Computed values

Cs2TlBiCl6 [Fm-3m] by r²SCAN -> volume 37 Å³/atom
RbMn2AlO6 [P2/m] by r²SCAN+rVV10 -> bulk modulus 76 GPa
TlYbF3 [Pm-3m] by HSE06 -> ρ 7.52 g/cc, decomposition energy (negative if stable) 240 meV per atom
Mn2FeTiO6 [P1] by r²SCAN+U -> decomposition energy (negative if stable) 45 meV per atom